Computed values

According to SevenNet-l3i5 (machine-learned potential), hexagonal manganese nickel arsenide Mn6NiAs2 (P-62m, No. 189) has a min. optical phonon freq. at Γ (imag. as negative) of 89.81 1/cm.

According to EAM (force field), tetragonal intermetallic FeNiCu2 (I-4m2, No. 119) has a min. optical phonon freq. at Γ (imag. as negative) of 174.8 1/cm.

According to PET-OMat-S (machine-learned potential), Cu3Pb (Pmmn) has a min. optical phonon freq. at Γ (imag. as negative) of 48.03 1/cm.

According to r2SCAN+D3(BJ), monoclinic C6Cl4S4 (P2_1/c, No. 14) has a min. optical phonon freq. at Γ (imag. as negative) of 24.76 1/cm.